Q: What does TASK give for near-interfacial V_O in an amorphous La₂O₃/SiO₂ bilayer, both layers amorphous (2.2 Å into the amorphous La2O3 from interface 2, at a site bonded to 4 La) (remark: one site in one model; a nearby site is lower; a lower state of another sort isn't counted; not converged with the cell's size; a lower structure may be missing; the same calculation in HSE06 missed its lab check)?
A: The Fermi level above the amorphous La₂O₃ VBM at which charge states +2 and +1 have equal formation energy is 3.49 eV.